Calculated properties

## tetragonal Pd2Si (P4/nmm), Al substituting for Si (Al_Si), 1 in 8
SOGGA results
substitution energy: -0.12 eV

## FeSi-type PtAl, vanadium substituting for Al, 1 in 32
r2SCAN meta-GGA results
substitution energy: 1.67 eV

## orthorhombic MgCuSb (Cmc2_1), Bi substituting for Sb (Bi_Sb), 1 in 8
r2SCAN meta-GGA results
substitution energy: 0.63 eV

## Ca4PdN2 (Cmcm), Sr substituting for Ca (4-fold site), 1 in 16
WC results
remark: doubtful: it includes the strain energy of another functional's geometry
substitution energy: 0.18 eV

## antiperovskite Mn4N (Pm-3m), Ag substituting for Mn (12-fold site), 1 in 32
HSE06 hybrid DFT results
substitution energy: -1.05 eV

## trigonal In3Ga3N4As2 (P3m1), Si substituting for Ga (Si_Ga) (site 2 of 3), 1 in 9
HSE06 hybrid DFT results
substitution energy: -0.23 eV

## tetragonal Cs3CdCl5 (I4/mcm), In substituting for Cd (In_Cd), 1 in 4
HSE06 hybrid DFT results
remark: doubtful: it includes the strain energy of another functional's geometry
substitution energy: 1.39 eV

## Ca4Al6O13 (I-43m), Cu substituting for Ca, 1 in 8
r2SCAN+D3(BJ)-ATM results
substitution energy: 6.84 eV

## Mg3Y3Ir2Zn (P31m), Zr substituting for Y, 1 in 9
r2SCAN meta-GGA results
substitution energy: 0.42 eV

## tetragonal TiVMoCo (P4mm), Cu substituting for Co (Cu_Co), 1 in 8
HSE06 hybrid DFT results
remark: doubtful: it includes the strain energy of another functional's geometry
substitution energy: -0.03 eV

## orthorhombic NbMo2ReS8 (Pmm2), As substituting for S (As_S) (next to 1 Mo and 2 Re), 1 in 16
r2SCAN meta-GGA results
remark: doubtful: it includes the strain energy of another functional's geometry
substitution energy: 0.32 eV

## L12 PdCu3 (Pm-3m), Bi substituting for Pd, 1 in 8
AM05 results
remark: doubtful: it includes the strain energy of another functional's geometry
substitution energy: 1.24 eV

## HgZnO2 (I-42d), Ag substituting for Hg, 1 in 8
DFT (PBEsol) results
substitution energy: 1.04 eV

## CsCl-type RhIn, Ta substituting for Rh (Ta_Rh), 1 in 16
HSE06 hybrid DFT results
substitution energy: 3.15 eV

## monoclinic GaAlNSb (Cc), O substituting for N (O_N), 1 in 8
HSE06 hybrid DFT results
substitution energy: -1.77 eV

## Au3Cu13 (Amm2), Ag substituting for Au (next to 2 Au and 10 Cu), 1 in 6
r2SCAN meta-GGA results
substitution energy: 0.39 eV

## Ge5Si (P31m), P substituting for Si, 1 in 6
r2SCAN+D3(BJ)+SOC results
remark: doubtful: it includes the strain energy of another functional's geometry
substitution energy: 0.41 eV

## triclinic Hf3Sb (P1), Sn substituting for Sb (Sn_Sb), 1 in 8
r2SCAN meta-GGA results
substitution energy: 0.59 eV

## orthorhombic Bi2Al4O9 (Pbam), Co substituting for Al (Co_Al) (6-fold site), 1 in 8
HSE06 hybrid DFT results
substitution energy: 4.62 eV

## trigonal Mg6IrBi2 (P31m), Co substituting for Ir (Co_Ir), 1 in 6
r2SCAN meta-GGA results
substitution energy: 1.73 eV

## tetragonal SrScSb (P4/nmm), Ti substituting for Sc (Ti_Sc), 1 in 8
mBEEF results
remark: doubtful: it includes the strain energy of another functional's geometry
substitution energy: -0.21 eV

## InGa3Se3S, Zn substituting for Ga (Zn_Ga) (next to 1 In, 1 S and 2 Se) in a sheet, 1 in 12
optPBE-vdW results
remark: doubtful: it includes the strain energy of another functional's geometry
substitution energy: 0.66 eV

## Mg7Y3Ru (P63/mmc), La substituting for Y, 1 in 12
HSE06 hybrid DFT results
substitution energy: 0.06 eV

## IrSn (P-3m1), Co substituting for Ir, 1 in 18
SevenNet-l3i5 (machine-learned potential) results
substitution energy: 0.43 eV